Simulation summary

The (10-1) surface of ZrTaO4 in P21/c was studied in DFT (r2SCAN), where its workfunction equals 4.32 eV.